Calculations on In4NSb2As (Pmm2, orthorhombic) with r2SCAN+D3(BJ)-ATM yield a volume of 27.3 Å³ per atom.